At the r²SCAN level, Nb2Co3Zn (space group P63/mmc) shows a Co–Co nearest-neighbor distance of 2.33 angstrom, a Co–Zn nearest-neighbor distance of 2.48 angstrom and a Nb–Co nearest-neighbor distance of 2.82 angstrom.
At the r²SCAN level, Ra3HfSn2O9 (space group P-3m1) shows a mh* (ab plane) of 2.2 m0 and a hole mass parallel to the c-axis of 2.5 m0.